[PBE+D3(BJ)] antimony selenide (Pnma, no. 62), neutral antimony on the selenium site (Sb_Se) (3-fold site), simulation box of 40 atoms: mean outward displacement of first-shell atoms from the defect site = 0.006 angstrom, largest displacement of a host atom = 0.157 angstrom
[DFT-PBE] NaLiSc2Te4 (P4/mmm), neutral Te vacancy (next to 2 Li and 4 Sc), 32-atom cell: mean outward displacement of first-shell atoms from the defect site = 0.205 angstrom, largest displacement of a host atom = 0.251 angstrom
[DFT-PBE] Na6Cl5Br (P2/m, no. 10), neutral vacancy on the sodium sublattice (V_Na) (site 4 of 4), simulation box of 24 atoms: mean outward displacement of first-shell atoms from the defect site = 0.036 angstrom, largest displacement of a host atom = 0.149 angstrom
[DFT-PBE] Ge2SiN4 (I-42d, no. 122), neutral vacancy on the silicon sublattice (V_Si), simulation box of 28 atoms: mean outward displacement of first-shell atoms from the defect site = 0.079 angstrom, largest displacement of a host atom = 0.135 angstrom
[DFT-PBEsol] Mg3NH3 (Pm-3m), neutral H vacancy, 56-atom cell: mean outward displacement of first-shell atoms from the defect site = 0.028 angstrom, largest displacement of a host atom = 0.028 angstrom
[DFT-r2SCAN] TaSiAs (P4/nmm, no. 129), neutral silicon on the tantalum site (Si_Ta), simulation box of 24 atoms: mean outward displacement of first-shell atoms from the defect site = 0.007 angstrom, largest displacement of a host atom = 0.098 angstrom
[PBE+D3(BJ)] 2H-molybdenum disulfide, neutral sulfur on the molybdenum site (S_Mo), +1% biaxial strain in the (0001) plane, 24-atom supercell: mean outward displacement of first-shell atoms from the defect site = 0.026 angstrom, largest displacement of a host atom = 0.053 angstrom
[DFT-PBE] Cr2V2O7 (C2/m, no. 12), neutral vanadium on the chromium site, simulation box of 33 atoms: mean outward displacement of first-shell atoms from the defect site = 0.003 angstrom, largest displacement of a host atom = 0.059 angstrom